DFT results

Ni2PtO4 (P4122)
functional: r2SCAN+U
remark: not an altermagnet
current spin polarization along the optimal direction: 0.00 %
largest altermagnetic band splitting: 0.00 eV
average altermagnetic spin splitting: 0.000 eV